DFT results

## (1 1 0)-oriented InMnTi₂ surface (space group P4/mmm), 4.3 Å thick film
PBEsol results
computed bandgap: 0.00 eV

## Mg₃PdPt (space group Cmcm)
OFR2 results
computed bandgap: 0.00 eV

## FePTi (space group P6̄2m)
BLYP results
computed bandgap: 0.00 eV

## AlCuV, slab model of the (001) surface, approximately 8 Å thick, with Au on the outermost Cu sites
HSE06 results
computed bandgap: 0.00 eV

## HoH2O2Cl (space group P21/m)
HISS results
computed bandgap: 6.87 eV

## (101̄1)-oriented F₃KSn surface (space group R3̄), 21.4 Å thick film
r²SCAN results
computed bandgap: 4.02 eV

## AsSiTe₂Ti₂ (space group P4̄m2), nanosheet, thickness 1 layer
rVV10 results
computed bandgap: 0.00 eV

## (0 1 0)-oriented Al₂O₆SrTi surface (space group C2/c), 11.0 Å thick film
HSE06 results
computed bandgap: 4.07 eV

## InPtY₂ (space group P4/mmm)
HSE06 results
computed bandgap: 0.00 eV

## CdHgSe₃TeZn₂ (space group Cm)
LDA results
remark: doubtful: the gap is so narrow that the bands may be crossed or inverted
computed bandgap: 0.04 eV

## MgCu2Zn4 (space group R-3m), (0001) surface, 12.4 Å film
WC results
computed bandgap: 0.00 eV

## Hf2VGe2 (space group P4/mbm)
HSE06 results
computed bandgap: 0.00 eV